Computed values

## V3HC2O2 (space group R-3m, No. 166)
PBE results
mass per unit volume: 5.08 g cm⁻³
cohesive energy (E_coh): 6.14 eV per atom
N(E_F): 0.52 per eV per atom